DFT results

HSE06@PBE predicts that YAl5N6 (space group C2/m) has a theoretical E$_{g}$ of 3.15 eV.

revPBE predicts that a slab model of the (100) surface of Ga$_{2}$PAs (~8 Å thick ({11-20} of the parent hexagonal lattice), outermost As replaced by N) has a theoretical E$_{g}$ of 1.41 eV.